hybrid DFT (HSE06) gives fourfold F beside Ge and Mg in ZrO2 at Δμ(O) = −3 eV (remark: Fermi level 2 eV below the conduction edge) a formation energy (E_form) of 1.64 eV. hybrid DFT (HSE06) predicts that 3-fold coordinated V_O with a neighboring Y atom in HfO2 for Δμ(O) = −3.9 eV (remark: Fermi level 2 eV below the conduction edge) has a formation energy (E_form) of 2.24 eV.